crystal & symmetry & case & method & remark & result \\
\hline
V2AlN & R-3m & (11-20) surface, 4.3 Å film & r²SCAN & - & surface energy 2.3 J/m² \\
MgLaZn2In & I-4m2 & (100)-oriented surface, 8.8 Å film & HSE12+SOC & doubtful & density of states within about 0.2 eV of the Fermi level 0.402 states/eV per atom \\
Li2ZnSiS4 & I-4 & (100)-oriented surface, 13.8 Å film & HSE06 & - & ionization potential 7.0 eV \\
Ga5AlN2As4 & Cm & - & r²SCAN & - & lattice constant a 15.98 Å; lattice constant b 3.746 Å; lattice constant c 7.579 Å; density 5.296 g/cm³; mean distance to the nearest neighbour 2.164 Å; β of the conventional cell 103.5 ° \\
MgSc4Ag5 & P4/mmm & neutral Mg-on-Sc antisite (site 2 of 2), 40-atom cell, from the pure elements & MACE-MPA-0 (machine-learned potential) & - & formation energy 0.1 eV \\
MgMn5O8 & I-4m2 & Fe_Mn center (site 1 of 2), 1 in 10 & B3PW91 & not the ground state; doubtful & computed widest gap near the Fermi level 1.873 eV; computed gap between filled and empty levels 1.873 eV \\
Cs2KMoF6 & Fm-3m & Ra substituting for Cs, 1 in 6 & r²SCAN+D3(BJ)-ATM & - & net spin moment of the cell 8 μB; largest spin moment on one atom 1.955 μB \\
Al3GaSe2S2Te2 & P1 & - & r²SCAN & doubtful & hole mass (harmonic mean over directions) 1.651 m_e \\
Mg2CdHgSe4 & I-42m & - & TM & - & computed widest gap near the Fermi level 1.254 eV; computed gap between filled and empty levels 1.254 eV \\
V6MoAl & Pm-3 & neutral v_Mo center, 32-atom cell & LDA & - & density of states within about 0.4 eV of the Fermi level 1.220 states/eV per atom \\
In3Ga5Se5S3 & P3m1 & As_Se center (site 5 of 5), 1 in 15 & HSE06+D3(BJ) & doubtful: the cell isn't fully relaxed & substitution energy 2.3 eV \\
Ca3V2O8 & C2/m & Hf_V center, 1 in 8 & RS-DDH & - & computed gap between filled and empty levels 3.152 eV; net spin moment of the cell 1 μB; largest spin moment on one atom 0.794 μB \\
Sc3Ni8In & P3m1 & - & HSE06 & - & formation energy -0.4 eV per atom \\
TiPt2Al4 & R-3m & - & PET-OMat-S (machine-learned potential) & - & volume 16 Å³ per atom \\
Mn14FeCo & P4/mmm & neutral V_Mn center (site 2 of 5), 32-atom cell, from the pure elements & PET-OMat-S (machine-learned potential) & doubtful: it relaxed to a cell whose proportions differ from the given one's by over 8% & formation energy 2.3 eV \\
Hf2Zr2VN5 & R-3m & B_N center (next to 3 Hf and 3 Zr), 1 in 20 & r²SCAN & doubtful & substitution energy 1.0 eV \\